- gaseous ReI4⁺, triplet, cation of: rhenium tetraiodide: ωB97X-D3(BJ) distance from central Re to ligand I 2.467 Å, smallest I–Re–I bond angle 109 °, largest iodine–rhenium–iodine bond angle 110 °
- gaseous ReI⁺, sextet, cation of: rhenium monoiodide: ωB97X-D3(BJ) r(Re-I) 2.474 Å